Q: What does SOGGA give for SnPb5S2Se4 (C2/m) (remark: doubtful: the cell and its end members may not have kept one structure)?
A: The mixing energy relative to Pb3SSe2 and Sn3SSe2 in the Immm structure is 3.950 meV atom⁻¹.